{"formula": "K2Tl4La2SeS5", "sg": "Pm", "case": "no spin", "xc": "r2SCAN+rVV10", "density [g/cm³]": 5.36, "cohesive energy [eV/atom]": 4.10}